Computed values

## Ba2CuGa3Ge4 (C222), Zn substituting for Ga (4-fold site), 1 in 9
DFT-r2SCAN results
remark: doubtful: the k-mesh, or the interpolation on it, may be too coarse
lattice constant a: 6.525 Å
lattice constant b: 6.551 Å

## Zn$_{2}$GaNO$_{2}$ (Cmc2$_{1}$), (100) slab, 4.8 Å thick film
DFT-r2SCAN results
electron affinity: 3.50 eV

## MgHg$_{3}$SeTe$_{3}$ (R3m), (11$\bar{2}$0) slab, 11.3 Å thick film
MS-PBEl results
ionization energy: 5.12 eV

## CaAuGa, (100) thin film, ≈8-Å-thick layer with the outermost Ca substituted by Y, indices in the ordered crystal's lattice basis
rev-vdW-DF2 results
density of states within about 0.2 eV of the Fermi level: 0.623 states/eV per atom

## CsCu$_{2}$Cl$_{2}$I (P2$_{1}$/m), (100) slab, 14.1 Å thick film
DFT-r2SCAN results
ionization energy: 4.56 eV

## Ru$_{3}$GeSi$_{2}$ (P4/mmm)
PET-MAD-S 1.6 (machine-learned potential) results
remark: without LO-TO splitting
top optical phonon: 419 cm-1

## wolframite nickel tungstate, Au substitutional on Ni, 1/4 substitution
optPBE-vdW results
remark: not the ground state; doubtful: it includes the strain energy of another functional's geometry
substitution energy: 3.21 eV

## RhPdO2 (R-3m), (10-10) surface, 3.5 Å film
DFT-r2SCAN results
work function: 5.35 eV

## Sc$_{12}$ZnIn$_{3}$ (P4/mmm), Mg substitutional on In (site 2 of 2), 1/6 substitution
DFT-r2SCAN results
substitution energy: 1.50 eV

## Rb$_{2}$ZrCl$_{2}$I$_{4}$ (C2/m)
r2SCAN+rVV10 results
volume: 36.8 Å³/atom

## (11-20) RbLi2AcBi2 surface (No. 164), 4.9-Å-thick slab
DFT-r2SCAN results
ionization energy: 3.31 eV

## SnGeSi$_{6}$ (Pmm2), In substitutional on Ge, 1/4 substitution
DFT-r2SCAN results
remark: doubtful
substitution energy: 0.96 eV